Calculated properties

crystal & system & functional & remark & result \\
\hline
free-standing (112) slab of tetragonal (P42/nmc) Hf0.5Zr0.5O2 with 8 cation layers & hkl for a 3.6 × 3.6 × 5.2 Å cell, Hf/Zr planes alternating, +1 O (peroxide) per face per 37 Å² & r2SCAN+rVV10 & not checked against measurements & avg. bond length of surface O (CN = 2) 2.02 Å; mean Bader charge qB of μ_2-O at the surface -1.24 e; avg. bond length of surface O (CN = 3) 2.10 Å; mean Bader charge qB of μ_3-O at the surface -1.30 e; mean bond length of peroxide O bound to 2 cations (at the surface) 2.21 Å; mean Bader charge of peroxide O bound to 2 cations (at the surface) -0.68 e \\
isolated slab with 6 metal-atom layers built from bulk ferroelectric Pca21 HfO2 in the (111) orientation & bulk polarization along c, 1×2 supercell, OH⁻ on the positive termination and H⁺ on the negative one, each at a coverage of 2 per 90 Å² cell & r2SCAN+rVV10 & not checked against measurements & average bond length of 2-fold coordinated O at the negative polar surface 2.00 Å; average net Bader charge of O with 2 cation neighbors at the P− surface -1.28 e; average bond length of 3-fold coordinated O at the negative polar surface 2.14 Å; average net Bader charge of O with 3 cation neighbors at the P− surface -1.33 e; average bond length of 4-fold coordinated O at the negative polar surface 2.17 Å; average net Bader charge of O with 4 cation neighbors at the P− surface -1.33 e \\
free-standing (010) slab of monoclinic (P21/c) ZrO2 with 6 cation layers & H2O coverage of 1 per 27 Å² on each side & r2SCAN+rVV10 & not checked against measurements; sensitive to the arrangement of H & mean bond distance from O to its 2 nearest-neighbor cations at the surface where the vacuum level is higher 2.01 Å; mean Bader charge on O atoms coordinated to 2 cations on the higher-vacuum-level face -1.25 e; mean bond distance from O to its 3 nearest-neighbor cations at the surface where the vacuum level is higher 2.16 Å; mean Bader charge on O atoms coordinated to 3 cations on the higher-vacuum-level face -1.33 e; average bond length d of OH with 2 cation neighbors on the higher-vacuum-level side 2.16 Å; mean net charge per OH from Bader analysis (bound to 2 cations, higher-vacuum-level face) -0.68 e \\